transition-state theory on PBEsol with r2SCAN+rVV10's prefactor run on single Al adatom at a B-type step on Al(111) with Cu in every other edge site (remark: the same calculation in r2SCAN+rVV10 missed its lab check on barriers; the added element's arrangement is assumed) finished: hop frequency per pathway for crossing the descending step at 25 °C = 2.4e+08 s⁻¹, hop frequency per pathway for crossing the descending step at 100 °C = 1.6e+09 s⁻¹, hop frequency per pathway for crossing the descending step at 250 °C = 1.4e+10 s⁻¹, hop frequency per pathway for crossing the descending step at 400 °C = 4.8e+10 s⁻¹
DFT (PBEsol) run on cubic Ir [Fm3̄m, No. 225], solute element Mo at the (111)-oriented free surface, Mo dopant occupying a surface Ir lattice site at the step foot, one dopant per 8.1 Å step length, non-reconstructed (332) vicinal slab, 12.5 Å terraces, close-packed B-step with a triangular microfacet finished: height h above the ideal (unrelaxed) step edge = -2.11 Å, lateral distance from the unrelaxed step edge (positive towards the lower terrace) = 0.82 Å, d_min(Mo-Ir) = 2.61 Å
HSE06 (relaxed in HSE06) run on interstitial H in amorphous In-Al-Zn-O with an In:Al:Zn atomic ratio of 3:1:2 (remark: a learned potential made the glass; the activation energy is too high, to judge by measurements on In-Ga-Zn oxides) finished: standard deviation among samples of the long-range migration barrier measured from the deepest site, charge +1 = 0.15 eV
LAK on r2SCAN geometries run on amorphous In-Ga oxide (In:Ga = 3:1), In atom (bonded to 6 O; 3.87 Å from the defect) at an O vacancy holding two H (charge 0; as two H on metals; the missing O was bonded to 3 In and 1 Ga; nearest metals Ga at 2.1 Å, In at 2.2 Å, In at 2.2 Å, In at 2.3 Å and In at 3.6 Å) (remark: such values missed their lab check, which had only other elements; a learned potential made the glass) finished: C_Q(¹¹⁵In) = 89 MHz
HISS run on Si, pair made of Al at a substitutional site and a Fe interstitial (Al_Si–Feᵢ), total magnetic moment 4 μB for q = +1 and 3 μB for q = 0 (remark: such values missed their lab check) finished: 0 K emission peak width (FWHM) for capture of a CBM electron by the +1 charge state = 0.10 eV, free-to-bound emission linewidth at 0 K (hole capture in charge state 0) = 0.09 eV
PBE0-D3(BJ) on r2SCAN+rVV10 geometries run on Y₂O₃ in non-crystalline form, reaction Y-O + NH3 → Y-NH2 + H-O of one molecule with one Y-O bond, one 2.12 Å bond, chosen for its low-lying saddle point, between the attacked Y (bonded to 5 O) and the leaving O (bonded to 4 Y, at 96°, 98° and 160° to the bond) (remark: not checked against measurements; a learned potential made the glass; other bonds change too; the search is unsure in glasses with a metal) finished: pre-reactive complex energy relative to the separated reactants (free molecule and empty glass) = -0.20 eV
r2SCAN meta-GGA run on amorphous In-Ga-Zn oxide (In:Ga:Zn = 3:1:1), O atom (neighbours Zn at 1.91 Å (which has 4 O), Zn at 2.04 Å (5 O), In at 2.11 Å (5 O), In at 2.24 Å (6 O)), defect-free, quenched sample 8 (remark: not checked against measurements; a learned potential made the glass) finished: initial-state ΔBE(O 1s) vs. the O mean in the defect-free film = -0.31 eV
r2SCAN on r2SCAN+rVV10 geometries run on pristine GaAs(110), Zr atom (bonded to 4 Cl, and to 2 As and Ga of the surface) of intact adsorbed ZrCl4, coverage 0.74 × 10¹⁴ cm⁻² (remark: less sure, as electrons probably drifted into a level that the hole pulls down) finished: Q_Bader of Zr (final state, incl. core-hole charge) = 2.09 e, adsorbate's uptake of Bader electrons in response to core ionisation (overstates the charge transfer) = 0.62
HSEsol run on HfSiO4 [I41/amd], Y on Hf's site next to interstitial H, in its lowest form at each charge (remark: not checked against measurements) finished: relaxation volume in charge state +1 with the Fermi level at the valence band maximum = 9.8 Å3, trace of the relaxation volume tensor for q = +1, EF at the CBM = 13.4 Å3
LAK on r2SCAN geometries run on amorphous indium gallium zinc oxide with an atomic ratio of In:Ga:Zn = 10:1:1, O atom (bonded to 4 In; 3.72 Å from the defect) at interstitial H (charge -1; as a hydroxyl; nearest metals In at 2.4 Å, In at 2.7 Å, In at 2.8 Å, Ga at 2.9 Å and In at 3.4 Å) (remark: such values missed their lab check; a learned potential made the glass; the structure isn't a minimum in HSE06; it may ionize in a larger cell; metals trap two of the electrons, and in HSE06 such forms are almost never as stable as charge +1; includes a lasting rearrangement of the glass) finished: ¹⁷O QCC (C_Q) = -3.45 MHz
rev-vdW-DF2 run on p(2×2) buckled-dimer reconstruction of clean Ge(100), band of the Mo-O stretch of O bonded to Ge and Mo (one mode per cell) at the reacting site before the step MoO2Cl* → MoO2* + Cl* (earlier: MoO2Cl2 dissociates at its bond to Cl), in-plane cell area of 1.3 nm² (remark: not checked against measurements) finished: per-cell infrared absorption intensity for light polarized normal to the surface = 0.5 km/mol
rev-vdW-DF2 run on substitutional Co on the B site (Co_B) in freestanding monolayer h-BN (remark: the conduction band edge is a weakly bound state; such values missed their lab check) finished: Ec − ε(+1/0) = 4.77 eV, Ec − ε(0/−1) = 0.89 eV